Within DFT-r2SCAN, In on Si's site with added H near the interface of SiO2 on Si(001) (model 3) (3.4 Å into the Si from interface 1) (remark: one site in one model; not checked against measurements) is found to have a passivation reaction energy (negative if exothermic) exchanging atoms with H2 molecules (Fermi level at mid-gap of Si) of 0.27 eV. an N vacancy with added 2 H near the interface of Si3N4 on the polar faces of Al0.25Ga0.75N (1.2 Å into the amorphous Si3N4 from interface 1, the metal face, (0001), of Al0.25Ga0.75N against Si3N4) was studied in DFT-HSE06 (remark: one site in one model; not checked against measurements), where its passivation reaction energy (negative if exothermic) exchanging atoms with H2 molecules (Fermi level at mid-gap of Al0.25Ga0.75N) equals -0.85 eV.